Computed values

Within r²SCAN, the (001) surface of monoclinic Sn3GeO5 (space group P21, no. 4) (terminated by a half-occupied layer of Sn over Sn, from the bulk band edges) is found to have an electron affinity of 2.9 eV.